Calculated properties

| Crystal | Symmetry | observed | Functional | Total magnetic moment per atom [Bohr magnetons per atom] |
|---|---|---|---|---|
| C2H9ClFeN3O3S | P-1 | - | r2SCAN+rVV10 | 0.00 |
| Ba4In3Sn | Pmm2 | - | r2SCAN | 0.08 |
| U3O7F | Amm2 | - | r2SCAN+U | 0.00 |
| Ra2VCl6 | P2_1/c | - | r2SCAN+U+rVV10 | 0.00 |
| Na3CeCr2Se6 | C2/m | - | r2SCAN | 0.58 |
| Zr2CoPdCu | P2_1/m | - | r2SCAN | 0.00 |
| FeIrBr6 | P-31c | - | r2SCAN+U+rVV10 | 0.00 |
| ZnInTiF6 | C2/c | - | r2SCAN+U | 0.11 |
| Na2PbNpS4 | P2/m | - | r2SCAN | 0.00 |
| La2Co14B | P4_2/mnm | La2Co14B (phase not stated): saturation moment per atom 1.2 μB (4.2 K) | r2SCAN | 1.31 |
| Fe3Ru | P4/mmm | - | r2SCAN | 2.21 |
| Sr2CaLa | P4mm | - | r2SCAN | 0.00 |
| Nb4VGe3 | I4/mcm | - | r2SCAN | 0.00 |
| Zr4Co2Ga5 | P2/m | - | r2SCAN | 0.00 |
| VNiB3 | Cmcm | - | r2SCAN | 0.00 |
| V3Se4 | P63/m | - | r2SCAN | 0.00 |
| Cr23C6-type Mo2Co21B6 | - | - | r2SCAN | 0.86 |
| CaScP | I4/mmm | - | r2SCAN | 0.23 |
| Ba2HfVO6 | I4/mmm | - | r2SCAN+U | 0.00 |
| TaFe2Pd | P4/mmm | - | r2SCAN | 0.72 |
| La8SnAs5 | I-4 | - | r2SCAN+rVV10 | 0.00 |
| Gd2YMg3Pd2Au | Amm2 | - | r2SCAN | 0.00 |
| Co2NiRh3 | Cmmm | - | r2SCAN | 1.31 |
| La2Al2Sn | Cmcm | - | r2SCAN | 0.00 |